Calculations on an O atom (bonded to 2 Ga and 1 Zn; 2.71 Å from the defect) at an O vacancy holding one H (charge -1; as H on metal; the missing O was bonded to 1 In, 1 Ga and 1 Zn; nearest metals Zn at 1.6 Å, Ga at 2.0 Å, In at 2.5 Å, Ga at 3.2 Å and Zn at 3.7 Å) in low-density a-InGaZnO4 model with ρ = 4.75 g·cm⁻³ with r²SCAN (remark: not checked against measurements; a learned potential made the glass; metals trap two of the electrons, and in HSE06 such forms are almost never as stable as charge +1; without the cell's charged background, about 0.2 eV higher per unit of positive charge; with the core hole its sign may differ) yield an initial-state O 1s binding energy relative to the average for oxygen in the defect-free film of 0.07 eV and an initial-state O 1s core-level binding energy shift relative to the same atom in the defect-free structure of -0.13 eV.